Calculated properties

Calculations on tetragonal NaHSe (P4/nmm) with rev-vdW-DF2 yield a volume of 21.5 Å3/atom.